## monoclinic La5In3 (C2/c), V_In[0] (next to 2 In and 8 La), supercell of 32 atoms
HSE12s results
DOS near EF (about ±0.4 eV): 0.907 states/eV per atom

## monoclinic YCuAs2 (C2/m), Si_As (4-fold site), substituted fraction x = 1/16
GGA-PBEsol results
remark: doubtful: the cells may differ in a second way, such as a distortion that only some of them made, so their differences needn't come from the stated change
DOS near EF (about ±0.4 eV): 0.247 states/eV per atom

## orthorhombic Nb2MoReS8 (Imm2)
r2SCAN-L results
DOS near EF (about ±0.4 eV): 0.514 states/eV per atom

## hexagonal InVSe2 (P-6m2), Zn_In, substituted fraction x = 1/9
HSE results
DOS near EF (about ±0.4 eV): 0.420 states/eV per atom

## tetragonal Rh4ZnGe2 (P4/mmm), Cd_Zn, substituted fraction x = 1/4
GGA-PBEsol results
DOS near EF (about ±0.4 eV): 0.370 states/eV per atom

## monoclinic Hf3ZrN2 (C2/m)
GGA-PBEsol results
DOS near EF (about ±0.4 eV): 0.700 states/eV per atom

## tetragonal TaZn3 (P4/mmm)
BEEF-vdW results
DOS near EF (about ±0.4 eV): 0.263 states/eV per atom

## RhPt2ZnO6 (Cmmm), Au substituting for Pt, 1 in 6
GGA-PBEsol results
DOS near EF (about ±0.4 eV): 0.327 states/eV per atom
spin polarisation of the electronic states near the Fermi level: -1.56 %

## tetragonal Ti12ZnGa3 (P4/mmm), In_Ga (site 2 of 2), substituted fraction x = 1/6
GGA-PBEsol results
DOS near EF (about ±0.4 eV): 1.127 states/eV per atom

## Zr3AlC2 MAX phase (P63/mmc)
GGA-PBEsol results
DOS near EF (about ±0.4 eV): 0.308 states/eV per atom

## monoclinic Cu2Ag3 (C2/m)
GGA-PBEsol results
remark: doubtful: the k-mesh, or the interpolation on it, may be too coarse
DOS near EF (about ±0.4 eV): 0.278 states/eV per atom

## Y2CuSe (R-3m), Hf substituting for Y, 1 in 14
SOGGA results
DOS near EF (about ±0.4 eV): 0.690 states/eV per atom

## orthorhombic Sc3Te4 (Cmmm), V_Te[0] (4-fold site), supercell of 28 atoms
r2SCAN+SOC results
DOS near EF (about ±0.4 eV): 0.539 states/eV per atom

## C16 Al2Cu, Ir_Cu, doped with 6.25% iridium
HSE results
DOS near EF (about ±0.4 eV): 0.317 states/eV per atom

## cubic TiRh7 (Fm-3m), Mg_Ti, substituted fraction x = 1/4
GGA-PBEsol results
DOS near EF (about ±0.4 eV): 0.990 states/eV per atom

## Y3Ni2AuIn3 (P31m)
SOGGA results
DOS near EF (about ±0.4 eV): 0.621 states/eV per atom

## monoclinic Sr2LaRh (Cm), La_i[0], supercell of 36 atoms
HSE results
DOS near EF (about ±0.4 eV): 0.708 states/eV per atom

## Pd12Ag3Cu (P4/mmm), neutral Ag vacancy (site 2 of 2), 32-atom cell
N12 results
DOS near EF (about ±0.4 eV): 1.019 states/eV per atom

## tetragonal Zr4PdAg (P4/mmm), V_Zr[0] (13-fold site), supercell of 24 atoms
GGA-PBEsol results
DOS near EF (about ±0.4 eV): 0.822 states/eV per atom

## trigonal Ru5Co3 (P3m1), Mo_Ru (site 4 of 5), doped with 20% molybdenum
HSE results
DOS near EF (about ±0.4 eV): 0.618 states/eV per atom
spin polarisation of the electronic states near the Fermi level: -18.24 %
total spin magnetic moment of the cell: 6.926 μB
largest single-site spin moment (m_max): 2.255 μB

## TaMoS3Te (Pm)
TASK results
DOS near EF (about ±0.4 eV): 0.290 states/eV per atom

## tetragonal TiCu4ZnAl2 (P4/mmm)
r²SCAN results
DOS near EF (about ±0.4 eV): 0.378 states/eV per atom

## monoclinic Co5NiAl6 (P2/m)
GGA-PBEsol results
DOS near EF (about ±0.4 eV): 0.543 states/eV per atom

## tetragonal TiNi4 (I4/m)
vdW-DF3-opt2 results
DOS near EF (about ±0.4 eV): 1.235 states/eV per atom